First-principles data

tetragonal NdZn2Al2 (I4/mmm) by r²SCAN (remark: 4f moments left out) -> net magnetization 0.00 μ_B/atom
tetragonal CdAu2O4 (I41/a) by r2SCAN+rVV10 -> ρ_calc 10.81 g cm⁻³, decomposition energy (negative if stable) -132 meV atom⁻¹, E_coh 3.54 eV atom⁻¹
rhombohedral Cs2LaGaBr6 (R-3) by r²SCAN -> net magnetization 0.00 μ_B/atom
Al2Se3 (Pnma) by HSE06 -> computed VBM–CBM gap 2.28 eV; vs experiment: Al2Se3 (α): band gap = 3.1 eV
cubic K2SnBr6 (Fm-3m) by r²SCAN -> shear modulus 7 GPa, elastic modulus 18 GPa
rhombohedral SnBr3 (R-3) by an optimally tuned hybrid with spin-orbit coupling -> computed VBM–CBM gap 2.41 eV
Sc3Zr2Sb3 (P63/mcm) by PBE -> average volume per atom 23.0 Å^3/atom
tetragonal Sr3FeRu2O9 (P4/mmm) by r²SCAN -> heat of formation -2.14 eV atom⁻¹
tetragonal Y3V2N6 (I4/mmm) by PBE -> average volume per atom 12.3 Å^3/atom
rhombohedral Bi2TeBr (R-3m) by r2SCAN+rVV10 -> net magnetization 0.00 μ_B/atom
orthorhombic Mo2P3 (Cmc21) by r²SCAN -> heat of formation -0.53 eV atom⁻¹
orthorhombic MgZr2Co2Si3 (Cmcm) by r²SCAN -> average volume per atom 15.3 Å^3/atom